At the r²SCAN+rVV10 level, an I atom (in HfI3; bonded to Hf; one of 3 alike) of reacted HfI4 (split into HfI3 (on N) and I (on Si)) on amorphous Si3N4 surface with 4.3 NH2 and 4.3 NH groups per nm² (coverage 0.86 per nm²) (remark: one small patch, and a learned potential made the glass; the surface is metastable, as it has a lower form; other products may be lower) shows a bond length I-Hf of 2.85 Å and a height above the adsorbate-free surface's top heavy atom of 1.0 Å.
At the r²SCAN+rVV10 level, an I atom (in HHfI2O; bonded to Hf) of the adsorbed product of the step O-HfI3* + H2O → O-HfI2(OH)* + HI (earlier: HfI4 binds at O-H and loses I as HI) on hydroxylated monoclinic HfO2(-111), with 2.3 terminal OH and 2.3 bridging OH per nm² (coverage 0.76 per nm²) (remark: the product may have lower forms) shows a bond length I-Hf of 2.75 Å and a height above the adsorbate-free surface's top heavy atom of 3.0 Å.
At the r²SCAN+rVV10 level, an I atom (in HHfI2S; bonded to Hf; one of 2 alike) of the adsorbed product of the step O-HfI3* + H2S → O-HfI2(SH)* + HI (earlier: HfI4 binds at O-H and loses I as HI) on α-cristobalite SiO2(101) with 4.9 single silanols per nm² (coverage 0.61 per nm²) (remark: the product may have lower forms) shows a bond length I-Hf of 2.71 Å and a height above the adsorbate-free surface's top heavy atom of 2.9 Å.
According to r²SCAN+rVV10, an I atom (bonded to Hf; one of 4 alike) of intact adsorbed HfI4 on (0001)-oriented 4H-SiC with a single OH attached to every outermost silicon atom (coverage 1.02 per nm²) (remark: an idealized termination) has a bond length I-Hf of 2.79 Å and a height above the adsorbate-free surface's top heavy atom of 3.0 Å.
According to r²SCAN+rVV10, an I atom (in HfI3; bonded to Hf, and to Ir of the surface; one of 3 alike) of reacted HfI4 (split into HfI3 (on Ir) and I (on Ir)) on adsorbate-free Ir (111) facet (coverage 0.98 per nm²) (remark: other products may be lower) has a bond length I-Hf of 2.92 Å, a bond length I-Ir (to the surface) of 2.78 Å and a height above the adsorbate-free surface's top heavy atom of 2.8 Å.